Task: estimate the LAK on r2SCAN geometries result for an O atom (bonded to 4 In at 2.11 to 2.47 Å) in amorphous In-Ga-O with In:Ga = 1:1 (defect-free, quenched sample 1) (remark: such values missed their lab check; a learned potential made the glass).
Answer: quadrupole coupling C_Q of ¹⁷O -1.25 MHz

Task: estimate the r2SCAN+rVV10 on rescaled rev-vdW-DF2 geometries result for Zn substituting for one Rh atom in the first layer of the Rh(100) surface (remark: the same calculation in rev-vdW-DF2 missed its lab check on pure metals).
Answer: substitution energy (Zn taken from solid Zn, Rh returned to solid Rh) -1.14 eV and segregation energy (from the like site 3.7 Å deep, negative if this site is favored) -0.71 eV

Task: estimate the transition-state theory on r2SCAN+rVV10 result for one HCl molecule in low-density amorphous form of SiO2 (at one cell's bottleneck, in a ring of 8 Si and 8 O atoms, centred 2.35 Å from the nearest atom of the undisturbed glass, closest contact H to O 1.83 Å) (remark: not checked against measurements; the glass is a bond-switching model; the top is approximate, as no saddle converged; uncertain by an order of magnitude or more; a real film may be far more permeable).
Answer: log10 of the permeability in mol/(m s Pa) (that cell's, dilute gas, 200 °C) -23.0, log10 of the permeability in mol/(m s Pa) (that cell's, dilute gas, 400 °C) -20.7 and log10 of the permeability in mol/(m s Pa) (that cell's, dilute gas, 900 °C) -18.3

Task: estimate the r2SCAN result for interstitial Au in 3C-SiC (space group F-43m) (in the lowest form on its migration path) (remark: not checked against measurements).
Answer: lowest principal value of the elastic dipole (positive if it expands the crystal) (charge +1, Fermi level at the valence band top) 24.5 eV, middle principal value of the elastic dipole (positive if it expands the crystal) (charge +1, Fermi level at the valence band top) 25.3 eV and highest principal value of the elastic dipole (positive if it expands the crystal) (charge +1, Fermi level at the valence band top) 25.9 eV

Task: estimate the LAK on r2SCAN geometries result for a Zn atom (bonded to 5 O; 2.51 Å from the defect) at interstitial H (charge +1; as a hydroxyl; nearest metals Zn at 2.4 Å, Zn at 2.5 Å, Zn at 2.6 Å, Ga at 2.6 Å and In at 2.6 Å) in amorphous InGaZnO4 (cooled at 270 K/ps) (remark: such values missed their lab check; a learned potential made the glass).
Answer: quadrupole coupling C_Q of ⁶⁷Zn 15.2 MHz

Q: What does optB88-vdW//r2SCAN+rVV10 give for the reaction [C4H10O3P]H* + Hf(NEtMe)4 → [C4H10O3P]Hf(NEtMe)3* + HNEtMe (Hf(NEtMe)4 = tetrakis(ethylmethylamido)hafnium) at a full inhibitor layer of butylphosphonic acid (bound by BuPO3H2 → PC4H10O3* + ½ H2; 5.7 per nm²), less one molecule per cell, on bare Ru(0001) (1.57 nm² cell) (remark: not checked against measurements; a chelated product may be lower; a product has no bond to the surface, and might desorb; the reference layer relaxed to a lower form; the separated products may be too high)?
A: The reaction energy (from the separated reactants to the separated products) is -0.90 eV.

Task: estimate the RPA+rSE@PBEsol//r2SCAN+rVV10 result for HfCl4 adsorbed on Si(100)-(2×1), with one OH and one H on each dimer, and every OH on the same side of the row (coverage 0.85 per nm², intact) (remark: not checked against measurements).
Answer: adsorption energy (negative if bound) -1.39 eV

Q: What does r2SCAN give for wurtzite AlN with Lu on 8.33% of the cation sites ((0001) film at -1% biaxial strain, one quasi-random Al44Lu4N48 cell, single domain) (remark: not checked against measurements)?
A: The elastic constant C11 is 382 GPa, the elastic constant C12 is 152 GPa, the elastic constant C13 is 117 GPa, the elastic constant C33 is 355 GPa and the elastic constant C44 is 108 GPa.

Q: What does optB88-vdW//rev-vdW-DF2 give for CH2CCH2(ads) on Al-terminated CuAl2(001), θ phase (remark: the same calculation in rev-vdW-DF2 missed its lab check)?
A: The adsorption energy (negative if bound) is -2.19 eV and the formation energy (against CH4(g) and H2(g)) is 2.45 eV.

Task: estimate the r2SCAN+rVV10 result for a Pca2_1 HfO2 (110) slab in vacuum (7 cation layers) (polar axis c, bare) (remark: not checked against measurements; rough).
Answer: energy of a triplet state above the singlet 4.3 eV

Task: estimate the dielectric-dependent range-separated hybrid r2SCAN result for Au adatom on a freestanding SnO monolayer (remark: the defect holds the carrier little better than the perfect sheet does; such values missed their lab check).
Answer: transition level above valence band (+2/+1) 0.22 eV, transition level below conduction band (+2/+1) 5.40 eV, transition level relative to the vacuum level (+2/+1) -6.83 eV, transition level above valence band (-1/-2) 5.25 eV, transition level below conduction band (-1/-2) 0.37 eV and transition level relative to the vacuum level (-1/-2) -1.81 eV

Task: estimate the B2GP-PLYP-D3(BJ)//ωB97X-D3(BJ) result for the gas-phase dissociative electron attachment e⁻ + SbH(NHMe)2 → Sb(NHMe)2 + H⁻ (remark: not checked against measurements).
Answer: thermochemical threshold energy at 0 K 2.15 eV